{"compound": "the transition state of the gas-phase protolysis GeCl(OH)3 + H2O → Ge(OH)4 + HCl", "system": "singlet path", "method": "ωB97X-D3(BJ)", "length of the breaking Ge–Cl bond [Å]": 2.75, "bond order (Mayer) of the Ge–Cl bond undergoing cleavage": 0.43, "length of the breaking H–O bond [Å]": 1.03, "bond order (Mayer) of the H–O bond undergoing cleavage": 0.77, "r(Ge–O) for the bond being formed [Å]": 1.95, "Ge–O Mayer bond order (forming bond)": 0.62}
{"compound": "product complex for the gas-phase ligand-exchange reaction GeH₂Cl₂ + AlH₃ → GeH₃Cl + AlH₂Cl", "system": "spin multiplicity 1", "method": "ωB97X-D3(BJ)", "distance between the Ge and Cl atoms whose bond is broken in the reaction [Å]": 3.43, "Ge-Cl MBO (bond broken on reaction)": 0.06, "distance between the Al and H atoms whose bond is broken in the reaction [Å]": 3.27, "Al-H MBO (bond broken on reaction)": 0.00, "Ge-H bond distance (bond that forms during the reaction) [Å]": 1.52, "Mayer bond order of the Ge–H bond formed in the reaction": 0.95}